Computed values

Compound  Space group  Case  Method  Result
Ru3Rh  Pm-3m  ε_biax = +2% in the (110) plane  DFT-PBE  density of electronic states g(E) within roughly 0.2 eV on either side of the Fermi level 1.077 states/eV per atom; mean Fermi velocity ⟨vF⟩ 5.680 10⁵ m/s; E(ε) − E(0) 21.76 meV atom⁻¹; mean in-plane stress σ∥ (positive = tensile) 11.90 GPa
LaSc  P4/mmm  +2% biaxial strain in the (001) plane, other dimensions held  DFT-PBEsol  density of electronic states g(E) within roughly 0.2 eV on either side of the Fermi level 1.161 states/eV per atom; mean Fermi velocity ⟨vF⟩ 3.750 10⁵ m/s
MgW  Cmmm  -3% biaxial strain in the (010) plane  DFT-PBE  density of electronic states g(E) within roughly 0.2 eV on either side of the Fermi level 0.557 states/eV per atom; E(ε) − E(0) 26.50 meV atom⁻¹; mean in-plane stress σ∥ (positive = tensile) -8.656 GPa
Ca4SnBi  P4mm  cell parameters taken from Ca4AlBi  DFT-PBE  density of electronic states g(E) within roughly 0.2 eV on either side of the Fermi level 0.766 states/eV per atom
ReNBr  P-6m2  -  DFT (r2SCAN)  density of electronic states g(E) within roughly 0.2 eV on either side of the Fermi level 0.645 states/eV per atom
Ti4C3N  Pm-3m  ε_biax = -1.6% in the (001) plane  DFT-PBEsol  density of electronic states g(E) within roughly 0.2 eV on either side of the Fermi level 0.217 states/eV per atom; E(ε) − E(0) 10.71 meV atom⁻¹; mean in-plane stress σ∥ (positive = tensile) -11.31 GPa
MnGa2PbO6  P-6m2  -  revTPSS  density of electronic states g(E) within roughly 0.2 eV on either side of the Fermi level 0.120 states/eV per atom; spin polarization near the Fermi level 23.10 %; max. atomic spin moment ms 3.607 Bohr magnetons
BaCaNb2O6  P4/mmm  shear strain of +1.8% between the [001] and [110] directions  DFT-PBEsol  density of electronic states g(E) within roughly 0.2 eV on either side of the Fermi level 0.236 states/eV per atom; E(ε) − E(0) 0.762 meV atom⁻¹; shear stress 1.012 GPa
HfVN2  P-6m2  on the lattice of HfTaN2  DFT-PBEsol  density of electronic states g(E) within roughly 0.2 eV on either side of the Fermi level 0.473 states/eV per atom; mean Fermi velocity ⟨vF⟩ 2.942 10⁵ m/s
HfZr3Si3Ge  Pm  -  DFT-PBE  density of electronic states g(E) within roughly 0.2 eV on either side of the Fermi level 0.256 states/eV per atom
SnCd3Se3Te  Pm  on the lattice of SnGe3Se3Te  DFT (LDA)  density of electronic states g(E) within roughly 0.2 eV on either side of the Fermi level 0.189 states/eV per atom
TiS  P63/mmc  -  DFT (LDA)  density of electronic states g(E) within roughly 0.2 eV on either side of the Fermi level 0.566 states/eV per atom; mean Fermi velocity ⟨vF⟩ 2.820 10⁵ m/s